Calculated properties

formula & case & method & remark & initial-state zinc 1s core-electron binding energy minus its mean value in the film without defects [eV] & initial-state Zn 1s core-level shift (CLS) from the same atom's binding energy in the pristine structure [eV] \\
\hline
low-density non-crystalline InGaZnO₄ (mass density 5.53 g/cm³) & Zn atom (bonded to 4 O; 3.29 Å from the defect) at an O vacancy holding two H (charge +2; as one H on metal and a hydroxyl; the missing O was bonded to 1 In, 1 Ga and 1 Zn; nearest metals Zn at 1.9 Å, In at 2.1 Å, Ga at 2.7 Å, Zn at 3.4 Å and Zn at 3.4 Å) & r²SCAN & not checked against measurements; a learned potential made the glass; without the cell's charged background, about 0.2 eV higher per unit of positive charge; with the core hole its sign may differ & 0.13 & 0.05 \\